{"compound": "tetragonal Sn (110)/cubic NdSe (100) interface", "method": "r2SCAN+rVV10", "work of separation [J/m²]": 1.24, "shortest distance across [Å]": 3.17, "contact potential [eV]": 2.00}
{"compound": "Sr₀.₅Pb₀.₅Ti₀.₇₅Ge₀.₂₅O₃/KTaO₃ interface on a (001) SrTiO₃ substrate", "method": "a dielectric-dependent hybrid+SOC", "hole barrier from the first layer into the second [eV]": 1.221, "calculated first layer's gap [eV]": 2.709, "calculated second layer's gap [eV]": 3.854}
{"compound": "tetragonal InGaP₂ (001) [zincblende (100)] covered by cubic CdS (100), fit 4", "method": "hybrid DFT (HSE06)", "remark": "not checked against measurements", "valence offset (film less substrate) [eV]": -0.77, "conduction offset (film less substrate) [eV]": -0.46}
{"compound": "tetragonal CdSiAs₂ (110) covered by tetragonal CdGeAs₂ (110), fit 3", "method": "r2SCAN+rVV10", "remark": "this method missed its lab check", "valence offset (film less substrate) [eV]": 0.25, "conduction offset (film less substrate) [eV]": -0.74}
{"compound": "Cu₂Sb in contact with 4H-SiC (0001)", "method": "DFT (r2SCAN)", "interface energy [J/m²]": 1.69}
{"compound": "cubic FeNi₃ (100)/tetragonal ZrS (001) interface", "method": "r2SCAN+rVV10", "work of separation [J/m²]": 2.62, "shortest distance across [Å]": 2.36, "contact potential [eV]": 1.44}
{"compound": "YGa in contact with ZnO (101̄0)", "method": "DFT (r2SCAN)", "interface energy [J/m²]": -1.44}
{"compound": "a-Dy₀.₇Ta₀.₃O₁.₃₁N₀.₃₃/4H-SiC stack", "method": "DFT (r2SCAN)", "remark": "a learned potential made the glass", "insulator density [g/cm³]": 8.465, "insulator's optical permittivity": 4.392}
{"compound": "Fm-3m TaC(100) on P43212 Y2Ge2O7(001)", "method": "r2SCAN+rVV10", "shortest distance across [Å]": 2.12}
{"compound": "RhSi in contact with BeTe (110)", "method": "r2SCAN with HSE06 band edges", "remark": "this method failed a lab check: a barrier's change between two contacts on one III–V crystal; this method failed a lab check: a barrier's change between two nitrides or other such compounds on Si or Ge", "electron barrier [eV]": 1.85, "hole barrier [eV]": 0.56}
{"compound": "cubic TiW (100) [bcc (100)] on an orthorhombic Sr₃GeO (010) substrate", "method": "r2SCAN+rVV10 with HSE06 band edges", "remark": "this method failed a lab check: a barrier's change between two metals on one substrate", "electron barrier [eV]": 0.73, "hole barrier [eV]": -0.07}
{"compound": "hexagonal MoP (101̄1) on a cubic TmN (100) substrate", "method": "r2SCAN+rVV10 with HSE06 band edges", "remark": "this method failed a lab check: a barrier's change between two metals on one substrate; 4f levels left out", "electron barrier [eV]": -0.02, "hole barrier [eV]": 0.95}
{"compound": "bilayer with GaS on top of Sb₂Te₂Se", "method": "r2SCAN+rVV10 with HSE06 band edges", "remark": "this method failed a lab check: barrier for holes", "hole barrier from the lower sheet into the upper [eV]": 1.614}
{"compound": "bilayer MoCdTeO6", "method": "r2SCAN+rVV10", "work of separation [J/m²]": 0.549, "shear stiffness [GPa/nm]": 39.8, "gap between the layers' outermost nuclei [Å]": 1.224}
{"compound": "Zn_Ge or Zn_Si at the Ge/Si(001) interface", "system": "1.69×10¹⁴/cm²", "method": "DFT (r2SCAN)", "energy relative to the main interface site (in place of Si, in the interior of Si) [eV]": 0.81, "energy relative to the main interface site (in place of Si, in the sixth atomic layer of Si) [eV]": 0.78, "energy relative to the main interface site (in place of Si, in the third atomic layer of Si) [eV]": 0.68, "energy relative to the main interface site (in place of Si, in the second atomic layer of Si) [eV]": 0.63, "energy relative to the main interface site (in place of Si, in the first atomic layer of Si) [eV]": 0.36, "energy relative to the main interface site (in place of Ge, in the first atomic layer of Ge) [eV]": 0.25}
{"compound": "a-Ga₀.₉Zr₀.₁O₁.₅₅/GaN stack", "method": "dielectric-dependent PBE0", "remark": "a learned potential made the glass", "calculated insulator gap [eV]": 4.925}